1. ScAl4Sb5 [I-4]: SevenNet-l3i5 (machine-learned potential) (remark: without LO-TO splitting) highest zone-center phonon frequency 269 cm-1
2. Hf2Cr3Mn [R-3m], +3.6% uniaxial strain along [11-20], other dimensions held: PET-OMat-S (machine-learned potential) (remark: without LO-TO splitting) highest zone-center phonon frequency 317 cm-1